Within r2SCAN+rVV10, the reaction Si-O + HF → Si-F + H-O of one molecule with one Si-O bond in hydrogen-free a-SiOC containing 9 at.% carbon (Si42C10O64 cell) (at one 1.6 Å bond picked as typical, with the attacked Si bonded to 3 O and 1 C, and the leaving O to 2 Si at an angle of 131° to the bond) (remark: the glass is a bond-switching model; the attacked bond doesn't fully break) is found to have a zero-point energy correction to the reaction energy (relative to the free gas and the empty glass) of 0.12 eV.
Within RPBE//rev-vdW-DF2, Si2H6* → SiH3SiH2* + H* on Ir(111) precovered with 7.8 Si/nm² (1.03 nm² cell) (remark: not checked against measurements) is found to have an energy of reaction with all species adsorbed separately of -1.05 eV.